Calculated properties

- Pd2AuSn (Fm-3m): SevenNet-0 (machine-learned potential) volume per atom 17.5 A^3/atom
- AuCuMg4 (I422): PET-MAD-S 1.6 (machine-learned potential) E_form -0.28 eV atom⁻¹